Computed values

At the SevenNet-0 (machine-learned potential) level, HgBe7Te8 (Pm) (remark: without LO-TO splitting) shows a highest Γ-point phonon frequency of 463 cm-1.
According to DFT-PBE, 3C-germanium carbide (remark: without LO-TO splitting) has a highest Γ-point phonon frequency of 645 cm-1.